BaMg11Al [C2/m]
functional: DFT (r2SCAN)
bare plasma frequency ω_pl: 4.01 eV
RMS Fermi velocity: 6.11 ×10⁵ m/s
ρ_0 × λ: 20.1 ×10⁻¹⁶ Ω m²
ω_p,min: 3.37 eV
max. plasma freq.: 4.84 eV
figure of merit ρλ along the optimal transport axis: 14.5 ×10⁻¹⁶ Ω m²